Calculated properties

In the lab, BaF2 (Fm-3m) shows a formation enthalpy of -286.9 kcal/mol (single crystal, 298 K). Within r2SCAN, orthorhombic BaF$_{2}$ in Pnma is found to have a heat of formation of -4.16 eV/atom.

(NO2)BF4 in P1 was studied in optB86b-vdW, where its heat of formation equals -1.81 eV/atom.

O$_{4}$SbV in Pmn2$_{1}$ was studied in r2SCAN, where its heat of formation equals -2.05 eV/atom.

AlSbSrTe in P3m1 was studied in r2SCAN, where its heat of formation equals -0.94 eV/atom.

Bi$_{2}$GaO$_{8}$Re in Pm was studied in r2SCAN, where its heat of formation equals -1.64 eV/atom.

Within r2SCAN, Ag$_{2}$Ca$_{5}$Cd in I4/mcm is found to have a heat of formation of -0.29 eV/atom.

K2CuGaP2 in Ibam was studied in r2SCAN+rVV10, where its heat of formation equals -0.45 eV/atom.

Within r2SCAN, K2ScReO6 in P4mm is found to have a heat of formation of -2.40 eV/atom.

KPt$_{2}$ in Pmma was studied in PBEsol, where its heat of formation equals -0.18 eV/atom.

Within r2SCAN+rVV10, CdSe$_{3}$Th in Cmcm is found to have a heat of formation of -1.49 eV/atom.

ClSSb in Pm was studied in r2SCAN+D4, where its heat of formation equals -0.59 eV/atom.

B$_{2}$F$_{2}$O$_{4}$Zr in Amm2 was studied in HSE06, where its heat of formation equals -3.02 eV/atom.

SbTaTc$_{2}$ in Fm$\bar{3}$m was studied in r2SCAN, where its heat of formation equals -0.28 eV/atom.

Within r2SCAN, Ag$_{2}$BaBi$_{2}$ in Cmmm is found to have a heat of formation of -0.42 eV/atom.

CaNi3Zn2 in P6/mmm was studied in r2SCAN, where its heat of formation equals -0.25 eV/atom.

Within PBE, AuGeHK in P3m1 is found to have a heat of formation of -0.22 eV/atom.

Within r2SCAN+rVV10, In$_{2}$MgS$_{2}$Se$_{2}$ in R$\bar{3}$m is found to have a heat of formation of -0.99 eV/atom.

Li2CuTaS4 in P-42m was studied in r2SCAN, where its heat of formation equals -1.13 eV/atom.

Cu$_{3}$Li$_{5}$N$_{4}$Sr$_{2}$ in Pmmm was studied in r2SCAN, where its heat of formation equals -0.44 eV/atom.

BiCl$_{4}$Sb in I4 was studied in r2SCAN+rVV10, where its heat of formation equals -0.92 eV/atom.

vacancy-ordered double perovskite Cs$_{2}$HfI$_{6}$ was studied in r2SCAN+rVV10, where its heat of formation equals -1.46 eV/atom.

Within r2SCAN+rVV10, As$_{2}$KNi$_{2}$ in I4/mmm is found to have a heat of formation of -0.43 eV/atom.

Within r2SCAN, AsB$_{2}$Ca$_{3}$H$_{9}$ in C2 (non-spin-polarized) is found to have a heat of formation of -0.58 eV/atom.

Ge$_{2}$SeTe in P2$_{1}$/c was studied in r2SCAN+rVV10, where its heat of formation equals -0.15 eV/atom.

As measured, Sc(OH)3 (Im-3) has a formation enthalpy of -1363.6 kJ/mol (298 K). Within r2SCAN+D4, ScO(OH)·H$_{2}$O in P2$_{1}$ is found to have a heat of formation of -2.07 eV/atom.

Within r2SCAN+rVV10, ScRuP in P-62m is found to have a heat of formation of -1.30 eV/atom.

Within r2SCAN, GeLiRh$_{2}$ in Fm$\bar{3}$m is found to have a heat of formation of -0.67 eV/atom.

BeO$_{6}$P$_{2}$ in P2$_{1}$/c was studied in r2SCAN+rVV10, where its heat of formation equals -2.50 eV/atom.

AlF$_{6}$Ga in C2/m was studied in r2SCAN+rVV10, where its heat of formation equals -3.40 eV/atom.

Within r2SCAN+rVV10, Ag$_{9}$Ga$_{3}$Ti$_{4}$ in P4/mmm is found to have a heat of formation of -0.20 eV/atom.

Within PBE, HfSnTh in I4/mmm is found to have a heat of formation of -0.38 eV/atom.

NaO$_{3}$RbSi in Pc was studied in r2SCAN, where its heat of formation equals -2.50 eV/atom.